Computed values

Q: What does r2SCAN+rVV10 give for the reaction O-SiH(NMe2)2* + tBuOH → O-SiH(NMe2)(OtBu)* + HNMe2 (co-reactant's ligand exchange; following O-H* + SiH(NMe2)3 → O-SiH(NMe2)2* + HNMe2; the grafted Si is bonded to one O of the surface) on α-cristobalite SiO₂(101) surface with 4.9 single silanol groups/nm² (1.63 nm² cell)?
A: The position of the slab's highest filled level on the vacuum scale prior to the reaction step is -5.45 eV, the slab LUMO energy relative to vacuum before the reaction step is -1.02 eV, the vacuum-aligned highest occupied eigenvalue of the slab in the final state without any gas-phase product is -5.41 eV and the energy of the slab's lowest unoccupied state relative to the vacuum level after reaction and removal of any gas-phase product is -1.06 eV.